Calculated properties

Calculations on Fe3CoRh12 (space group P4/mmm) with DFT (r2SCAN) yield an unscreened plasma frequency of 4.40 eV, a Fermi velocity vF (rms) of 3.60 ×10⁵ m/s, a ρλ of 10.1 ×10⁻¹⁶ Ω m², an ωp,min of 3.71 eV, a plasma frequency along the direction where it is highest of 4.71 eV and an electrical resistivity times electron mean free path (ρ·λ) for transport along the best axis of 8.99 ×10⁻¹⁶ Ω m².

With r2SCAN+rVV10, we obtain for AgSn2Sb (space group R-3m) a volume per atom of 25.7 Å^3/atom.

Calculations on RaSn2O2(OH)2 (space group P21/m) with r2SCAN+rVV10 yield a ⟨q_Bader⟩(Ra) of 1.67 e, a ⟨q_Bader⟩(Sn) of 1.28 e, a ⟨q_Bader⟩(O) of -1.34 e and a ⟨q_Bader⟩(H) of 0.57 e.

With r2SCAN+rVV10, we obtain for NpIBr3 (space group Pmma) a barycentre of the filled part of the Br 4p band referenced to the valence band edge Ev of -2.48 eV.